{"compound": "cubic RhAl intermetallic", "space_group": "No. 221", "system": "Zr solute, element-rich limits at μ_i = μ_i(pure element) or where a vacancy formation energy reaches zero, other compounds neglected", "method": "r2SCAN", "remark": "this method missed its lab check; may not be converged with the cell's size; this route is in doubt", "activation energy for Rh-vacancy-mediated diffusion at equilibrium under Rh-rich conditions, referenced to the most stable site [eV]": 9.58, "Al-rich equilibrium activation enthalpy of diffusion via V_Rh, with its most stable site as the zero of energy [eV]": 4.24}